Relaxed structures from a DFT study of Mn substituting for Si at the coincidence interface of Si-terminated CoSi2(111) with Si-terminated 3C-SiC(111)

They can include metastable forms and reference structures, such as a clean host or a free molecule. Learned potentials proposed many of the starting structures, and made any amorphous part.

A periodic cell (C52Co36MnSi123, net moment 3.4 μB), relaxed in r2SCAN with the first 53 atoms held:
212
Lattice="11.2757 0 0 -5.6379 9.765 0 0 0 22.6216" pbc="T T T"
Co 0.56 2.131 0.224
Co 3.724 2.077 0.18
Co 7.621 2.184 0.18
Co 5.58 5.506 0.18
Co -4.067 8.218 0.224
Co 3.518 9.182 0.224
Co -1.726 5.23 0.847
Co 1.977 5.653 0.847
Co -0.24 8.648 0.847
Si 2.005 0.775 1.145
Si 9.608 1.346 1.145
Si 5.312 7.645 1.145
Si 5.624 1.184 1.162
Si 0.259 4.25 1.183
Si 3.857 4.306 1.162
Si 7.444 4.276 1.162
Si -2.081 7.419 1.183
Si 1.834 7.861 1.183
Si 0.004 0 19.827
Si 6.062 1.487 19.945
Si 0.769 2.977 19.949
Si 3.901 3.776 19.945
Si 6.963 4.503 19.945
Si -3.438 7.615 19.949
Si 2.681 8.939 19.949
Si 2.999 0.852 20.002
Si 9.044 2.169 20.002
Si -1.332 5.279 19.962
Si 1.738 5.97 19.962
Si 4.882 6.745 20.002
Si -0.395 8.283 19.962
C -0.994 3.494 20.524
C 2.13 4.197 20.493
C -3.062 5.826 20.493
C 3.115 7.154 20.524
C -2.11 8.883 20.524
C 0.944 9.508 20.493
C 9.593 0.386 20.564
C 1.181 1.268 20.564
C 4.352 2.074 20.629
C 7.309 2.729 20.629
C 5.264 4.963 20.629
C 0.004 6.51 20.604
C 6.151 8.112 20.564
Si 5.642 3.255 22.177
Si 0.004 0 22.281
Si 2.08 3.745 22.298
Si -3.429 6.095 22.298
Si 1.361 9.69 22.298
Si -1.45 3.329 22.35
Si 3.486 6.842 22.35
Si -2.024 9.36 22.35
Si 0.004 6.51 22.529
Si 0.154 2.125 2.621
Si 3.742 2.128 2.61
Si 7.545 2.16 2.613
Si 5.616 5.44 2.612
Si -3.868 8.546 2.621
Si 3.704 8.818 2.625
Si 1.856 5.344 2.992
Si -1.942 5.439 2.993
Si 0.046 8.675 2.997
Co 1.928 0.949 3.404
Co 5.661 1.102 3.431
Co 9.47 1.175 3.412
Co 3.772 4.28 3.43
Co 7.454 4.327 3.44
Co 5.503 7.595 3.411
Co -0.055 4.282 3.456
Co -1.903 7.623 3.459
Co 1.928 7.559 3.452
Si 1.889 3.142 4.246
Si 5.626 3.232 4.248
Si 3.78 0.006 4.317
Si 7.582 0.041 4.255
Si 9.341 3.25 4.325
Si 3.761 6.448 4.318
Si -0.008 6.488 4.316
Si 7.418 6.523 4.257
Si 5.632 9.749 4.292
Si 1.86 1.016 5.755
Si 5.615 1.05 5.768
Si 9.424 1.07 5.768
Si -0.007 4.312 5.777
Si 3.737 4.322 5.762
Si 7.515 4.31 5.769
Si -1.9 7.564 5.776
Si 1.87 7.576 5.779
Si 5.599 7.596 5.764
Co 1.852 3.215 6.51
Co 5.621 3.226 6.516
Co 7.507 6.488 6.546
Co 1.872 9.735 6.543
Co -1.859 3.236 6.6
Co -0.011 6.487 6.572
Co 3.723 6.505 6.592
Co -1.903 9.701 6.59
Co 5.627 9.735 6.651
Si 7.51 2.152 7.236
Si 5.613 5.396 7.233
Si 3.74 2.132 7.266
Si 0.021 2.134 7.432
Si -1.883 5.397 7.366
Si 1.863 5.387 7.388
Si -3.788 8.627 7.413
Si -0.013 8.649 7.364
Si 3.736 8.679 7.411
Si 5.622 3.224 8.793
Si 7.537 6.418 8.827
Si -0.008 6.49 8.828
Si 1.801 9.748 8.822
Si -1.81 3.216 8.87
Mn 1.895 3.23 8.876
Si 3.702 6.561 8.861
Si -1.931 9.648 8.853
Si 5.617 9.719 8.96
Co 5.598 5.416 9.443
Co 3.775 2.069 9.497
Co 7.535 2.161 9.453
Co -1.804 5.352 9.775
Co 1.867 5.514 9.795
Co -0.088 8.612 9.789
Co -3.841 8.488 9.851
Co 3.639 8.8 9.856
Co 0.127 2.099 9.957
Si 5.682 1.101 10.175
Si 0.063 4.314 10.193
Si 3.774 4.26 10.163
Si 7.453 4.324 10.158
Si -1.919 7.492 10.213
Si 1.819 7.64 10.218
Si 2.026 0.93 10.297
Si 9.367 1.233 10.307
Si 5.454 7.486 10.274
Si -1.355 5.296 12.271
Si 1.744 5.953 12.279
Si -3.455 7.637 12.341
Si -0.366 8.303 12.272
Si 2.713 8.963 12.346
Si 0.775 2.96 12.354
Si 3.023 0.809 12.47
Si 6.075 1.499 12.464
Si 9.081 2.209 12.471
Si 3.916 3.783 12.458
Si 6.96 4.512 12.458
Si 4.837 6.777 12.463
Si 0.013 0.051 12.581
C 0.006 6.516 12.927
C -0.926 3.523 13.011
C 2.134 4.214 12.992
C -3.052 5.833 12.993
C 3.069 7.212 13.012
C -2.117 8.822 13.01
C 0.947 9.508 12.997
C 9.56 0.481 13.115
C 1.293 1.284 13.125
C 4.342 2.032 13.071
C 7.367 2.748 13.074
C 5.236 5.022 13.072
C 6.102 8.07 13.088
Si 0.006 6.517 14.847
Si -0.885 3.526 14.91
Si 2.153 4.258 14.907
Si -3.023 5.793 14.905
Si 3.045 7.242 14.907
Si -2.136 8.786 14.906
Si 0.896 9.504 14.907
Si 9.544 0.489 14.988
Si 1.301 1.28 14.994
Si 4.341 2.02 14.959
Si 7.375 2.753 14.96
Si 5.223 5.02 14.957
Si 6.098 8.034 14.974
C 4.792 0.261 15.546
C 8.671 4.023 15.547
C 0.424 4.772 15.515
C 3.474 5.505 15.546
C -1.713 7.029 15.515
C 1.31 7.749 15.515
C 7.807 0.993 15.568
C -0.45 1.775 15.556
C 2.603 2.53 15.572
C 5.646 3.265 15.569
C 6.53 6.276 15.561
C 4.346 8.492 15.552
C -3.869 9.289 15.553
Si -0.457 1.766 17.434
Si 0.423 4.769 17.422
Si -1.714 7.026 17.421
Si 1.309 7.748 17.421
Si 4.351 8.488 17.432
Si -3.875 9.29 17.433
Si 4.768 0.258 17.45
Si 7.8 0.973 17.457
Si 2.587 2.537 17.459
Si 5.644 3.261 17.45
Si 8.681 4.001 17.451
Si 3.484 5.52 17.45
Si 6.546 6.274 17.453
C 0.006 0.004 17.976
C 0.829 3.018 18.05
C -3.434 7.55 18.049
C 2.623 8.975 18.048
C 3.027 0.801 18.083
C 6.061 1.504 18.063
C 9.081 2.223 18.083
C 3.915 3.777 18.064
C 6.955 4.5 18.061
C -1.301 5.273 18.058
C 1.734 6.003 18.058
C 4.823 6.755 18.082
C -0.416 8.266 18.058

A periodic cell (C52Co36MnSi123, net moment 3.5 μB), relaxed in r2SCAN with the first 53 atoms held:
212
Lattice="11.2757 0 0 -5.6379 9.765 0 0 0 22.6216" pbc="T T T"
Co 0.56 2.131 0.224
Co 3.724 2.077 0.18
Co 7.621 2.184 0.18
Co 5.58 5.506 0.18
Co -4.067 8.218 0.224
Co 3.518 9.182 0.224
Co -1.726 5.23 0.847
Co 1.977 5.653 0.847
Co -0.24 8.648 0.847
Si 2.005 0.775 1.145
Si 9.608 1.346 1.145
Si 5.312 7.645 1.145
Si 5.624 1.184 1.162
Si 0.259 4.25 1.183
Si 3.857 4.306 1.162
Si 7.444 4.276 1.162
Si -2.081 7.419 1.183
Si 1.834 7.861 1.183
Si 0.004 0 19.827
Si 6.062 1.487 19.945
Si 0.769 2.977 19.949
Si 3.901 3.776 19.945
Si 6.963 4.503 19.945
Si -3.438 7.615 19.949
Si 2.681 8.939 19.949
Si 2.999 0.852 20.002
Si 9.044 2.169 20.002
Si -1.332 5.279 19.962
Si 1.738 5.97 19.962
Si 4.882 6.745 20.002
Si -0.395 8.283 19.962
C -0.994 3.494 20.524
C 2.13 4.197 20.493
C -3.062 5.826 20.493
C 3.115 7.154 20.524
C -2.11 8.883 20.524
C 0.944 9.508 20.493
C 9.593 0.386 20.564
C 1.181 1.268 20.564
C 4.352 2.074 20.629
C 7.309 2.729 20.629
C 5.264 4.963 20.629
C 0.004 6.51 20.604
C 6.151 8.112 20.564
Si 5.642 3.255 22.177
Si 0.004 0 22.281
Si 2.08 3.745 22.298
Si -3.429 6.095 22.298
Si 1.361 9.69 22.298
Si -1.45 3.329 22.35
Si 3.486 6.842 22.35
Si -2.024 9.36 22.35
Si 0.004 6.51 22.529
Si 0.157 2.138 2.623
Si 3.745 2.139 2.613
Si 7.553 2.17 2.614
Si 5.622 5.455 2.614
Si -3.861 8.56 2.623
Si 3.709 8.828 2.625
Si 1.865 5.365 2.993
Si -1.923 5.465 2.994
Si 0.055 8.696 2.993
Co 1.931 0.967 3.412
Co 5.668 1.118 3.432
Co 9.475 1.186 3.412
Co 3.774 4.298 3.431
Co 7.474 4.347 3.432
Co 5.513 7.611 3.412
Co -0.04 4.3 3.453
Co -1.893 7.648 3.455
Co 1.932 7.577 3.451
Si 5.638 3.254 4.21
Si 0.002 0 4.295
Si 3.787 0.026 4.32
Si 7.592 0.056 4.256
Si 1.894 3.162 4.257
Si 9.36 3.264 4.319
Si 0 6.508 4.314
Si 3.769 6.474 4.318
Si 7.431 6.544 4.257
Si 1.87 1.05 5.766
Si 5.631 1.066 5.764
Si 9.434 1.092 5.766
Si 0.01 4.331 5.772
Si 7.539 4.34 5.765
Si 3.749 4.358 5.764
Si -1.889 7.591 5.773
Si 1.882 7.606 5.771
Si 5.614 7.622 5.766
Co 5.639 3.255 6.45
Co 1.873 3.256 6.547
Co -3.752 6.516 6.547
Co 1.884 9.756 6.546
Co -1.837 3.261 6.594
Co 0.002 6.509 6.571
Co 3.734 6.543 6.593
Co -1.892 9.725 6.595
Co 0.003 0 6.658
Si 3.772 2.158 7.234
Si 7.524 2.184 7.234
Si 5.624 5.421 7.233
Si 0.036 2.163 7.413
Si -1.87 5.421 7.365
Si 1.881 5.432 7.365
Si -3.778 8.654 7.414
Si -0.003 8.674 7.365
Si 3.751 8.712 7.413
Si 7.453 0.003 8.826
Si 1.917 3.312 8.827
Mn 5.64 3.255 8.787
Si 0.002 6.51 8.826
Si 7.55 6.45 8.827
Si -1.779 3.249 8.861
Si 3.716 6.598 8.861
Si -1.931 9.682 8.862
Si 0.003 -0.001 8.966
Co 3.744 2.126 9.458
Co 7.564 2.178 9.458
Co 5.611 5.46 9.456
Co -1.79 5.377 9.785
Co 1.88 5.524 9.785
Co -0.082 8.629 9.785
Co 0.191 2.18 9.877
Co -3.842 8.51 9.878
Co 3.658 8.838 9.877
Si 5.672 1.121 10.155
Si 0.088 4.348 10.211
Si 3.777 4.294 10.155
Si 7.472 4.349 10.155
Si -1.912 7.517 10.212
Si 1.833 7.665 10.211
Si 2.037 0.961 10.296
Si 9.427 1.28 10.296
Si 5.456 7.521 10.296
Si 0.768 2.95 12.343
Si -1.36 5.293 12.273
Si 1.739 5.938 12.273
Si -3.461 7.628 12.342
Si -0.369 8.299 12.273
Si 2.704 8.951 12.343
Si 3.009 0.799 12.467
Si 6.066 1.486 12.455
Si 9.085 2.203 12.468
Si 3.896 3.772 12.455
Si 6.961 4.508 12.455
Si 4.831 6.763 12.467
Si 0.003 0 12.63
C 0.003 6.51 12.925
C -0.928 3.515 13.011
C 2.124 4.202 12.999
C -3.056 5.828 12.998
C 3.063 7.2 13.011
C -2.124 8.815 13.011
C 0.942 9.5 12.998
C 9.554 0.468 13.115
C 1.271 1.26 13.115
C 4.331 2.023 13.062
C 7.364 2.737 13.062
C 5.229 5.006 13.062
C 6.099 8.037 13.115
Si 0.003 6.51 14.846
Si -0.889 3.52 14.907
Si 2.146 4.248 14.908
Si -3.026 5.786 14.907
Si 3.04 7.233 14.907
Si -2.14 8.778 14.906
Si 0.891 9.496 14.907
Si 9.538 0.482 14.992
Si 1.291 1.267 14.992
Si 4.335 2.011 14.953
Si 7.372 2.746 14.953
Si 5.217 5.009 14.953
Si 6.095 8.017 14.992
C 4.787 0.255 15.545
C 8.667 4.016 15.545
C 0.419 4.765 15.516
C 3.47 5.496 15.545
C -1.716 7.022 15.516
C 1.307 7.743 15.516
C 7.802 0.987 15.566
C -0.456 1.768 15.556
C 2.596 2.518 15.566
C 5.641 3.255 15.564
C 6.526 6.261 15.566
C 4.34 8.483 15.556
C -3.874 9.279 15.556
Si 4.765 0.254 17.45
Si -0.459 1.762 17.435
Si 5.642 3.255 17.448
Si 8.679 3.997 17.45
Si 0.421 4.766 17.422
Si 3.481 5.515 17.45
Si -1.716 7.022 17.422
Si 1.306 7.744 17.422
Si 4.347 8.483 17.435
Si -3.877 9.286 17.434
Si 7.798 0.969 17.457
Si 2.584 2.531 17.457
Si 6.543 6.266 17.457
C 0.004 0 17.976
C 0.827 3.014 18.049
C -3.436 7.545 18.049
C 2.62 8.972 18.049
C 3.026 0.797 18.082
C 6.059 1.5 18.062
C 9.079 2.219 18.082
C 3.913 3.772 18.062
C 6.953 4.494 18.062
C -1.303 5.269 18.058
C 1.732 5.999 18.058
C 4.821 6.75 18.083
C -0.418 8.262 18.058

A periodic cell (C52Co36MnSi123, net moment 2.8 μB), relaxed in r2SCAN with the first 53 atoms held:
212
Lattice="11.2757 0 0 -5.6379 9.765 0 0 0 22.6216" pbc="T T T"
Co 0.56 2.131 0.224
Co 3.724 2.077 0.18
Co 7.621 2.184 0.18
Co 5.58 5.506 0.18
Co -4.067 8.218 0.224
Co 3.518 9.182 0.224
Co -1.726 5.23 0.847
Co 1.977 5.653 0.847
Co -0.24 8.648 0.847
Si 2.005 0.775 1.145
Si 9.608 1.346 1.145
Si 5.312 7.645 1.145
Si 5.624 1.184 1.162
Si 0.259 4.25 1.183
Si 3.857 4.306 1.162
Si 7.444 4.276 1.162
Si -2.081 7.419 1.183
Si 1.834 7.861 1.183
Si 0.004 0 19.827
Si 6.062 1.487 19.945
Si 0.769 2.977 19.949
Si 3.901 3.776 19.945
Si 6.963 4.503 19.945
Si -3.438 7.615 19.949
Si 2.681 8.939 19.949
Si 2.999 0.852 20.002
Si 9.044 2.169 20.002
Si -1.332 5.279 19.962
Si 1.738 5.97 19.962
Si 4.882 6.745 20.002
Si -0.395 8.283 19.962
C -0.994 3.494 20.524
C 2.13 4.197 20.493
C -3.062 5.826 20.493
C 3.115 7.154 20.524
C -2.11 8.883 20.524
C 0.944 9.508 20.493
C 9.593 0.386 20.564
C 1.181 1.268 20.564
C 4.352 2.074 20.629
C 7.309 2.729 20.629
C 5.264 4.963 20.629
C 0.004 6.51 20.604
C 6.151 8.112 20.564
Si 5.642 3.255 22.177
Si 0.004 0 22.281
Si 2.08 3.745 22.298
Si -3.429 6.095 22.298
Si 1.361 9.69 22.298
Si -1.45 3.329 22.35
Si 3.486 6.842 22.35
Si -2.024 9.36 22.35
Si 0.004 6.51 22.529
Si 0.158 2.139 2.622
Si 3.748 2.141 2.612
Si 7.553 2.173 2.612
Si 5.622 5.452 2.612
Si -3.859 8.561 2.623
Si 3.71 8.828 2.624
Si 1.87 5.365 2.995
Si -1.925 5.463 2.995
Si 0.058 8.701 2.995
Co 1.933 0.968 3.407
Co 5.67 1.124 3.437
Co 9.476 1.187 3.407
Co 3.78 4.295 3.436
Co 7.47 4.346 3.437
Co 5.515 7.611 3.407
Co -0.039 4.302 3.458
Co -1.889 7.648 3.458
Co 1.932 7.578 3.457
Si 5.639 3.255 4.248
Si 0.003 0 4.291
Si 3.789 0.031 4.317
Si 7.593 0.061 4.255
Si 1.898 3.16 4.255
Si 9.357 3.264 4.317
Si 0.001 6.509 4.315
Si 3.773 6.471 4.315
Si 7.43 6.543 4.255
Si 1.87 1.05 5.757
Si 5.633 1.073 5.77
Si 9.436 1.092 5.759
Si 0.012 4.327 5.776
Si 7.536 4.34 5.771
Si 3.755 4.355 5.77
Si -1.893 7.593 5.776
Si 1.888 7.61 5.776
Si 5.616 7.623 5.758
Co 7.531 0 6.543
Co 1.878 3.246 6.544
Co 5.642 3.255 6.518
Co -3.761 6.519 6.543
Co -1.839 3.254 6.59
Co 0.002 6.51 6.57
Co 3.744 6.543 6.589
Co -1.895 9.734 6.59
Co 0.004 0 6.654
Si 3.77 2.157 7.236
Si 7.531 2.182 7.236
Si 5.627 5.427 7.235
Si 0.035 2.161 7.415
Si -1.878 5.422 7.36
Si 1.887 5.426 7.359
Si -3.778 8.657 7.415
Si 0.002 8.683 7.36
Si 3.754 8.712 7.415
Si 7.459 0.021 8.827
Si 1.931 3.299 8.827
Si 5.641 3.256 8.791
Si 7.534 6.447 8.827
Si -1.793 3.247 8.855
Mn 0.004 6.51 8.865
Si 3.727 6.587 8.855
Si -1.925 9.698 8.856
Si 0.003 0 8.966
Co 3.761 2.131 9.455
Co 7.554 2.19 9.455
Co 5.607 5.445 9.454
Co -1.81 5.366 9.781
Co 1.901 5.512 9.78
Co -0.08 8.652 9.78
Co 0.187 2.176 9.875
Co -3.841 8.518 9.877
Co 3.665 8.836 9.875
Si 5.676 1.134 10.164
Si 0.086 4.332 10.194
Si 3.787 4.285 10.164
Si 7.46 4.346 10.164
Si -1.924 7.528 10.193
Si 1.849 7.671 10.193
Si 2.039 0.97 10.29
Si 9.42 1.278 10.29
Si 5.464 7.517 10.289
Si 0.766 2.951 12.338
Si -1.365 5.288 12.267
Si 1.747 5.936 12.267
Si -3.459 7.63 12.337
Si -0.37 8.307 12.267
Si 2.705 8.95 12.337
Si 3.011 0.802 12.465
Si 6.067 1.494 12.457
Si 9.082 2.204 12.465
Si 3.904 3.768 12.457
Si 6.955 4.505 12.457
Si 4.833 6.761 12.465
Si 0.004 0.001 12.63
C 0.004 6.51 12.908
C -0.929 3.514 13.008
C 2.127 4.2 12.994
C -3.058 5.827 12.994
C 3.065 7.201 13.008
C -2.124 8.816 13.008
C 0.943 9.505 12.994
C 9.554 0.468 13.111
C 1.272 1.261 13.111
C 4.333 2.022 13.07
C 7.365 2.739 13.07
C 5.228 5.006 13.07
C 6.1 8.037 13.11
Si 0.004 6.511 14.837
Si -0.889 3.52 14.905
Si 2.147 4.248 14.905
Si -3.027 5.786 14.905
Si 3.041 7.232 14.904
Si -2.139 8.779 14.904
Si 0.892 9.498 14.905
Si 9.538 0.482 14.99
Si 1.292 1.268 14.99
Si 4.335 2.011 14.957
Si 7.373 2.746 14.957
Si 5.218 5.009 14.957
Si 6.096 8.017 14.989
C 4.788 0.254 15.545
C 8.668 4.016 15.545
C 0.42 4.766 15.511
C 3.47 5.496 15.545
C -1.714 7.022 15.511
C 1.306 7.743 15.511
C 7.803 0.986 15.567
C -0.456 1.768 15.554
C 2.596 2.518 15.567
C 5.642 3.256 15.568
C 6.526 6.262 15.567
C 4.341 8.484 15.554
C -3.874 9.28 15.554
Si 4.765 0.254 17.449
Si -0.459 1.762 17.434
Si 5.642 3.255 17.449
Si 8.679 3.997 17.449
Si 0.421 4.766 17.419
Si 3.481 5.515 17.449
Si -1.715 7.022 17.419
Si 1.306 7.744 17.419
Si 4.348 8.483 17.434
Si -3.877 9.286 17.433
Si 7.798 0.969 17.457
Si 2.583 2.531 17.457
Si 6.544 6.266 17.457
C 0.004 0 17.975
C 0.827 3.014 18.048
C -3.435 7.546 18.048
C 2.62 8.971 18.048
C 3.026 0.797 18.082
C 6.059 1.5 18.062
C 9.079 2.219 18.082
C 3.913 3.772 18.062
C 6.954 4.495 18.062
C -1.303 5.27 18.057
C 1.732 5.999 18.057
C 4.821 6.75 18.082
C -0.417 8.262 18.057

A periodic cell (C52Co36MnSi123, net moment 4.3 μB), relaxed in r2SCAN with the first 53 atoms held:
212
Lattice="11.2757 0 0 -5.6379 9.765 0 0 0 22.6216" pbc="T T T"
Co 0.56 2.131 0.224
Co 3.724 2.077 0.18
Co 7.621 2.184 0.18
Co 5.58 5.506 0.18
Co -4.067 8.218 0.224
Co 3.518 9.182 0.224
Co -1.726 5.23 0.847
Co 1.977 5.653 0.847
Co -0.24 8.648 0.847
Si 2.005 0.775 1.145
Si 9.608 1.346 1.145
Si 5.312 7.645 1.145
Si 5.624 1.184 1.162
Si 0.259 4.25 1.183
Si 3.857 4.306 1.162
Si 7.444 4.276 1.162
Si -2.081 7.419 1.183
Si 1.834 7.861 1.183
Si 0.004 0 19.827
Si 6.062 1.487 19.945
Si 0.769 2.977 19.949
Si 3.901 3.776 19.945
Si 6.963 4.503 19.945
Si -3.438 7.615 19.949
Si 2.681 8.939 19.949
Si 2.999 0.852 20.002
Si 9.044 2.169 20.002
Si -1.332 5.279 19.962
Si 1.738 5.97 19.962
Si 4.882 6.745 20.002
Si -0.395 8.283 19.962
C -0.994 3.494 20.524
C 2.13 4.197 20.493
C -3.062 5.826 20.493
C 3.115 7.154 20.524
C -2.11 8.883 20.524
C 0.944 9.508 20.493
C 9.593 0.386 20.564
C 1.181 1.268 20.564
C 4.352 2.074 20.629
C 7.309 2.729 20.629
C 5.264 4.963 20.629
C 0.004 6.51 20.604
C 6.151 8.112 20.564
Si 5.642 3.255 22.177
Si 0.004 0 22.281
Si 2.08 3.745 22.298
Si -3.429 6.095 22.298
Si 1.361 9.69 22.298
Si -1.45 3.329 22.35
Si 3.486 6.842 22.35
Si -2.024 9.36 22.35
Si 0.004 6.51 22.529
Si 0.138 2.117 2.621
Si 3.722 2.124 2.608
Si 7.529 2.156 2.607
Si 5.593 5.432 2.612
Si -3.882 8.538 2.624
Si 3.69 8.81 2.628
Si 1.828 5.333 2.993
Si -1.994 5.413 2.991
Si 0.009 8.651 2.998
Co 1.905 0.945 3.416
Co 5.64 1.086 3.41
Co 9.444 1.165 3.426
Co 5.487 7.586 3.416
Co -0.097 4.266 3.452
Co 3.747 4.269 3.453
Co 7.404 4.304 3.469
Co -1.932 7.601 3.476
Co 1.902 7.558 3.46
Si 7.56 0.027 4.258
Si 1.847 3.14 4.258
Si 5.588 3.216 4.281
Si 9.3 3.237 4.347
Si 3.739 6.444 4.317
Si -0.04 6.46 4.308
Si 7.388 6.505 4.266
Si -1.899 9.746 4.31
Si 5.606 9.736 4.29
Si 5.591 1.034 5.653
Si 1.816 1 5.764
Si 9.382 1.051 5.781
Si -0.074 4.275 5.779
Si 3.704 4.311 5.781
Si 7.452 4.288 5.794
Si -1.948 7.546 5.784
Si 1.842 7.568 5.78
Si 5.568 7.578 5.762
Co 1.784 3.218 6.546
Co 5.578 3.142 6.592
Co 9.357 3.212 6.645
Co -0.048 6.435 6.563
Co 3.687 6.493 6.597
Co 7.47 6.466 6.562
Co -1.894 9.709 6.612
Co 1.795 9.753 6.582
Co 5.587 9.719 6.653
Si 3.591 2.164 7.205
Si 5.574 5.377 7.248
Si 7.534 2.171 7.322
Si -0.042 8.511 7.3
Si -0.042 2.12 7.431
Si -1.918 5.374 7.377
Si 1.825 5.375 7.363
Si -3.828 8.61 7.404
Si 3.692 8.669 7.406
Mn 5.533 1.008 8.149
Si 7.499 6.404 8.846
Si -0.054 6.453 8.838
Si 1.862 3.214 8.852
Si 9.326 3.171 8.921
Si 5.554 3.326 8.887
Si 3.67 6.553 8.869
Si -2.083 9.573 8.913
Si 1.856 9.678 8.889
Si 5.566 9.698 8.969
Co 3.733 2.049 9.432
Co 5.567 5.444 9.463
Co 7.18 2 9.738
Co 1.828 5.455 9.748
Co -0.121 8.632 9.714
Co 0.052 2.106 9.847
Co -1.852 5.311 9.779
Co -3.894 8.474 9.892
Co 3.605 8.791 9.918
Si 0.039 4.281 10.22
Si 3.711 4.252 10.166
Si 7.397 4.279 10.225
Si -1.937 7.469 10.23
Si 1.77 7.584 10.204
Si 1.958 0.962 10.297
Si 5.41 7.494 10.305
Si 9.263 1.24 10.361
Si 6.211 1.566 12.24
Si -1.347 5.296 12.287
Si 1.752 5.963 12.287
Si -3.444 7.635 12.345
Si -0.369 8.308 12.261
Si 2.745 8.957 12.307
Si 3.044 0.822 12.428
Si 0.786 2.989 12.372
Si 3.931 3.792 12.44
Si 9.122 2.225 12.508
Si 6.988 4.523 12.495
Si 4.846 6.769 12.481
Si 0.041 0.019 12.635
C 0.015 6.525 12.924
C 0.97 9.542 12.897
C 4.413 2.03 12.954
C -0.899 3.535 13.038
C 2.153 4.225 12.997
C -3.033 5.845 13.014
C 3.081 7.213 13.012
C -2.111 8.835 12.997
C 9.589 0.475 13.118
C 1.307 1.287 13.108
C 7.419 2.773 13.103
C 5.249 5.019 13.076
C 6.118 8.05 13.114
Si 0.018 6.525 14.847
Si 0.91 9.527 14.849
Si 4.385 2.017 14.89
Si -0.868 3.534 14.926
Si 2.17 4.264 14.907
Si -3.006 5.798 14.919
Si 3.056 7.247 14.905
Si -2.123 8.795 14.895
Si 9.562 0.489 14.991
Si 1.317 1.282 14.986
Si 7.398 2.761 14.964
Si 5.234 5.02 14.96
Si 6.112 8.027 14.993
C 4.812 0.269 15.514
C 2.635 2.527 15.537
C 0.442 4.78 15.52
C 3.486 5.511 15.548
C -1.699 7.04 15.516
C 1.32 7.768 15.492
C 7.821 0.995 15.556
C -0.432 1.777 15.557
C 5.66 3.264 15.557
C 8.69 4.031 15.561
C 6.542 6.272 15.571
C 4.358 8.492 15.558
C -3.856 9.292 15.551
Si 4.78 0.265 17.432
Si 7.808 0.973 17.45
Si -0.446 1.767 17.435
Si 2.605 2.536 17.441
Si 5.65 3.26 17.443
Si 0.434 4.775 17.424
Si -1.705 7.032 17.422
Si 1.315 7.759 17.41
Si 4.358 8.489 17.436
Si -3.865 9.293 17.432
Si 8.691 4.005 17.457
Si 3.491 5.524 17.451
Si 6.553 6.272 17.46
C 0.015 0.005 17.976
C 0.843 3.019 18.042
C -3.427 7.552 18.049
C 2.629 8.978 18.047
C 3.039 0.802 18.074
C 6.069 1.505 18.057
C 9.089 2.223 18.081
C 3.922 3.778 18.06
C 6.961 4.498 18.062
C -1.292 5.278 18.061
C 1.74 6.011 18.055
C 4.829 6.756 18.084
C -0.408 8.273 18.052
